DFT results

When Pd on C's site in C (Fd-3m) (charge -2, spin 1, about C3v symmetry, nucleus: Pd with 12 C at 1.88 to 2.56 Å, part of the defect and with the most spin) is calculated with r2SCAN on HSE06 geometries (remark: transition-metal guests' couplings missed their lab check; the orbital term is left out, and may be large), the axial term (A∥ − a)/2 of the hyperfine interaction with the palladium-105 nucleus is 19.2 MHz.

When a Pd substitutional on Ti (Pd<sub>Ti</sub>) in tetragonal SrTiO<sub>3</sub> (I4/mcm) (charge -2, spin 1, about Ci symmetry, nucleus: Pd with 6 O at 2.12 Å, part of the defect and with the most spin) is calculated with PBEsol on HSE06 geometries (remark: transition-metal guests' couplings missed their lab check; some of the distortion may be the host's own; the orbital term is left out, and may be large), the axial term (A∥ − a)/2 of the hyperfine interaction with the palladium-105 nucleus is -1.14 MHz.